Computed values

| Formula | Case | Theory | Remark | Result |
|---|---|---|---|---|
| layered hexagonal (held flat) Al0.75Sc0.25N with Gd on 8.33% of the cation sites | stress-free, one quasi-random Al32Sc12Gd4N48 cell | r²SCAN+rVV10 | - | ECN of N 4.3; average bond length of N 2.018 Å |
| H⁻ formation from gaseous HfH2F2 by electron-induced ion-pair dissociation, leaving HfHF2⁺ | - | ωB97M-V//ωB97X-D3(BJ) | not checked against measurements | thermochemical threshold E_th(0 K) 10.36 eV |
| gas-phase dissociative electron attachment e⁻ + EtCHO → CH3CHCHO⁻ + H | parent molecule: propanal | PBE0-D3(BJ)//ωB97X-D3(BJ) | not checked against measurements | thermochemical threshold E_th(0 K) 2.15 eV |
| the reaction RhCl(CO)* → RhCl* + CO* on Rh(111) precovered with 3.0 Cl per nm² | 1.01 nm² cell | optB88-vdW//rev-vdW-DF2 | the same calculation in rev-vdW-DF2 missed its lab check on clean surfaces' barriers; the saddle has no imaginary mode on a rigid slab | forward activation barrier from the adsorbed reactant 0.76 eV; activation energy of the reverse reaction from the separately adsorbed products 0.21 eV; TS energy shift, covered minus clean surface, gas-referenced 0.22 eV |
| Si-Si bond cleavage in Si(OH)3-SiH3 (a cluster model of silicon) by H2F3⁻ in aqueous solution | 3 extra explicit H2O, [etchant] = 1 M, associative pathway | ωB97M-V/SMD//B3LYP-D4 | this method missed its lab check | electronic energy of the reactant complex relative to the isolated reactants -58.4 kJ/mol; electronic energy of the first transition state (Si-F bond formation) relative to the separated reactants -16.2 kJ/mol; electronic energy of the adduct intermediate relative to the separated reactants -37.3 kJ/mol; electronic energy of the second transition state relative to the separated reactants (Si-Si breaks and 4 H transfers) -7.4 kJ/mol; electronic energy of the post-reaction complex with respect to the separated reactants -185.4 kJ/mol |
| BF on Ir(111) | - | r²SCAN+rVV10//rev-vdW-DF2 | the same calculation in rev-vdW-DF2 missed its lab check | formation energy relative to BH3(g), HF(g) and H2(g) -3.57 eV |
| gaseous Au(C2H4) | name: (ethylene)gold | ωB97M-V without VV10//ωB97X-D3(BJ) | not checked against measurements | mean electronic polarisability at zero frequency 10.4 Å3 |
| B2H6 adsorbed on clean Ge(100)-(2×2), primitive cell, buckled dimers | non-dissociative adsorption, θ = 0.78 nm⁻² | r²SCAN+rVV10 | at best metastable, as a reacted form is lower in r2SCAN+rVV10 | substrate deformation energy E_def,sub 0.02 eV; E(adsorbate in adsorbed geometry) − E(relaxed free adsorbate) 0.03 eV; adsorbate-surface interaction energy E_int at the adsorbed geometry -0.43 eV; change in nonlocal dispersion energy on adsorption -0.19 eV |
| gaseous MnH2⁻ | quintet, anion of: manganese dihydride | ωB97X-D3(BJ) | - | vibrational zero-point energy 0.231 eV |
| amorphous SiO2 with 4.1 OH per nm² | triethylaluminium adsorbed on a full inhibitor layer of (dimethylamino)trimethylsilane (bound by SiMe3(NMe2) + H* → SiC3H9* + C2H7N; 2.8 per nm²), less one molecule per cell,, 1.45 nm² cell, gas at 10 Pa | transition-state theory on r²SCAN+rVV10 | not checked against measurements; one patch of a glass that a learned potential made; the slab has a lower form; with estimated vibrations | common logarithm of the fraction of sites occupied by the intact molecule at equilibrium at 250 °C, disregarding reactions -5.2 |
| amorphous InGaO_x (In/Ga = 1/1) | In atom (neighbours O at 2.07, 2.19, 2.22 and 2.60 Å; nearest metal Ga at 2.89 Å; 3.34 Å from the defect) with the most spin in its sphere at an O vacancy holding one H (charge 0; as H on metal; the missing O was bonded to 3 In; nearest metals In at 1.9 Å, In at 2.1 Å, Ga at 3.2 Å, In at 3.3 Å and In at 3.5 Å) | r2SCAN meta-GGA | a learned potential made the glass; it may ionize in a larger cell; this form is never the stable one in HSE06 | atomic s spin population ρ_s in the PAW sphere 0.234 electrons; p-electron spin moment of the atom within its PAW sphere 0.066 electrons; local d spin magnetization in the PAW sphere 0.002 electrons |
| low-density a-InGaZnO4 (ρ = 5.53 g/cm³) | 12 O atoms (those within 4 Å of the defect) at an O vacancy holding one H (charge +1; as H on metal; the missing O was bonded to 3 In and 1 Ga; nearest metals Ga at 1.9 Å, In at 2.3 Å, In at 2.4 Å, In at 2.5 Å and In at 3.0 Å) | r2SCAN meta-GGA | not checked against measurements; a learned potential made the glass; without the cell's charged background, about 0.2 eV higher per unit of positive charge | mean initial-state chemical shift in O 1s binding energy with respect to the same sites in the defect-free host 0.21 eV |